r2SCAN+rVV10 gives Pnma Sb2S3(100) on Fm-3m K2PtCl6(110) a work of separation per unit area of 0.139 J/m2, a shortest interatomic distance across the interface of 3.06 Å and a dipole potential step across the interface of 6e-05 eV. r2SCAN+rVV10 predicts that a film of monoclinic Nb2Se (001) on hexagonal BeO (10-10) (remark: this method failed a lab check: work of separation) has a work of separation per unit area of 0.647 J/m2. r2SCAN+rVV10 gives a film of Ag (001) on TiO2-terminated SrTiO3 (001) (cubic perovskite structure) (remark: this method failed a lab check: a work of adhesion's change between two substrates) an interface separation energy of 0.910 J/m2, a work of adhesion (limited to the metal's work of cohesion) of 0.905 J/m2 and a contact angle θ of 108 °. r2SCAN+rVV10 predicts that a film of cubic KBr (110) on tetragonal CuGaSe2 (110) has a work of separation per unit area of 0.292 J/m2, a shortest interatomic distance across the interface of 2.57 Å and a dipole potential step across the interface of -1.95 eV. r2SCAN+rVV10 gives a film of Ni (001) on LiCl (001) (rock salt structure) (remark: this method failed a lab check: a work of adhesion's change between two substrates) an interface separation energy of 0.550 J/m2, a work of adhesion (limited to the metal's work of cohesion) of 0.554 J/m2 and a contact angle θ of 144 °. r2SCAN+rVV10 predicts that Fm-3m Ir(110) on P-3m1 La2O3(0001) (remark: this method failed a lab check: work of separation) has a work of separation per unit area of 1.76 J/m2. r2SCAN+rVV10 gives a film of 3C-Ag (111) on tetragonal TeO2 (101) (remark: this method failed a lab check: work of separation) a work of separation per unit area of 0.608 J/m2. r2SCAN+rVV10 gives a film of cubic ZrO2 (111) on hexagonal K3Bi (10-10), coincidence cell 2 a work of separation per unit area of 0.240 J/m2, a shortest interatomic distance across the interface of 2.88 Å and a dipole potential step across the interface of 0.963 eV. r2SCAN+rVV10 predicts that a film of body-centered cubic Nb (100) on cubic BeSe (100) (remark: this method failed a lab check: work of separation) has a work of separation per unit area of 2.35 J/m2. r2SCAN+rVV10 predicts that a film of rhombohedral RbIO3 (11-20) on tetragonal AlGaAs2 (112) [zincblende (110)] has a work of separation per unit area of 0.598 J/m2, a shortest interatomic distance across the interface of 1.84 Å and a dipole potential step across the interface of -1.81 eV. r2SCAN+rVV10 gives a film of orthorhombic PtSi (100) on cubic YIr2 (100) a work of separation per unit area of 4.05 J/m2, a shortest interatomic distance across the interface of 2.36 Å and a Φ(film) − Φ(substrate) of 1.22 eV. r2SCAN+rVV10 gives I4/mcm Ta2Si(101) on Fm-3m Al(100), fit 4 a work of separation per unit area of 3.36 J/m2, a shortest interatomic distance across the interface of 2.44 Å and a Φ(film) − Φ(substrate) of -0.261 eV. r2SCAN+rVV10 gives a film of delafossite PtCoO2 (0001) on cubic LaSb (100), coincidence cell 2 a work of separation per unit area of 3.78 J/m2, a shortest interatomic distance across the interface of 2.53 Å and a Φ(film) − Φ(substrate) of 1.17 eV. r2SCAN+rVV10 gives a film of rhombohedral NaLuS2 (0001) on hexagonal WSe2 (0001) a work of separation per unit area of 0.288 J/m2, a shortest interatomic distance across the interface of 2.87 Å and a dipole potential step across the interface of -0.964 eV. r2SCAN+rVV10 gives a film of cubic ScSe (100) on orthorhombic Nd2S3 (100) (remark: this method failed a lab check: work of separation) a work of separation per unit area of 0.998 J/m2. r2SCAN+rVV10 predicts that a film of hexagonal MoSe2 (0001) on hexagonal ZnO (11-20), coincidence cell 3 has a work of separation per unit area of 0.414 J/m2, a shortest interatomic distance across the interface of 2.94 Å and a dipole potential step across the interface of -0.374 eV.